Simulation summary

[GGA-PBEsol] monoclinic aluminium niobate(100) slab (No. 12), 11.6 Å film: electron affinity = 4.4 eV
[GGA-PBEsol] B2 AuMg(110) slab (No. 221), 18.4 Å film: work function = 4.1 eV